Calculated properties

Compound, Case, Method, Remark, "Bader atomic charge of the Si atom taking part in the reaction, at the transition state [e]", "Bader atomic charge of the Ru atom taking part in the reaction, at the transition state [e]"
amorphous SiO2 with 4.1 OH per 100 Å² of surface, "reaction O-[C3H9Si]* + Ru(acac)2(CO)2 → O-Ru(acac)(CO)2* + [C3H9Si]acac (Ru(acac)2(CO)2 = bis(acetylacetonato)dicarbonylruthenium) at a full inhibitor layer of (dimethylamino)trimethylsilane (bound by SiMe3(NMe2) + H* → SiC3H9* + C2H7N; 2.8 per nm²), less one molecule per cell,, 1.45 nm² supercell", r2SCAN+rVV10, one patch of a glass that a learned potential made; the slab has a lower form, 2.92, 1.43